Ba3CaMoO7 [P21/m] by an independent-particle absorption spectrum (r²SCAN, shifted to HSE06's gap) → birefringence at 589 nm 0.030, refractive index n (λ = 589 nm) 2.19, computed blueshift of the optical absorption onset from the electronic band gap 0.28 eV
Au2Ga2Sb [I4/mmm] by r²SCAN → mean atomic volume 19.8 A^3/atom